Sr<sub>3</sub>GaO<sub>2</sub> (P2<sub>1</sub>/m) / DFT-r2SCAN / ρ 4.61 g/cm^3 / formation energy with respect to competing phases 183 meV/atom / atomisation energy per atom 4.29 eV atom⁻¹ / DOS at the Fermi level 0.28 per eV per atom
HgBeO<sub>2</sub> (Pna2<sub>1</sub>) / r²SCAN+rVV10 / ρ 9.31 g/cm^3 / formation energy with respect to competing phases 132 meV/atom / atomisation energy per atom 4.18 eV atom⁻¹